Simulation summary

HSE06 ΔSCF on r²SCAN+rVV10 geometries run on (101)-oriented α-cristobalite SiO2 with a single-silanol surface concentration of 4.9 × 10¹⁴ cm⁻², O atom (in C5H5O3Ru; bonded to 2 O) of the adsorbed product of the step O-Ru(C5H5)* + O3 → O-Ru(C5H5O3)* (earlier: RuCp2 binds at O-H and loses Cp as CpH), surface coverage 0.61 nm⁻² (remark: not checked against measurements; the product may have lower forms; less sure, as electrons probably drifted into a level that the hole pulls down) finished: O 1s BE shift relative to gas-phase O3, O bonded to 2 O = -7.04 eV
ωB97M-V/C-PCM//B3LYP-D4 run on Si–O bond cleavage in Si(OH)3-OH by F⁻ in aqueous solution, associative pathway, 6 additional explicit waters, etchant concentration 1 mol/L (remark: this method missed its lab check) finished: Gibbs energy change ΔG for forming the prereaction complex from the separated reactants at 25 °C = 0.4 kJ mol⁻¹, ΔG of TS1 for Si-F bond formation at 25 °C with respect to the separate reactants = 32.8 kJ mol⁻¹, free energy ΔG of the reaction intermediate referenced to infinitely separated reactants (adduct, 25 °C) = 19.2 kJ mol⁻¹, ΔG(TS2, Si–O cleavage + 2 H transfers) vs. separated reactants at 25 °C = 60.8 kJ mol⁻¹, G_rel of the product complex (25 °C, reference: infinitely separated reactants) = 7.3 kJ mol⁻¹